formula  space group  case  theory  remark  density of states within about 0.2 eV of the Fermi level [states/eV per atom]  mean Fermi velocity [10⁵ m/s]
Lu2PdAg  P4/mmm  +0.5% uniaxial strain along [110]  hybrid DFT (HSE06)  doubtful  0.514  7.301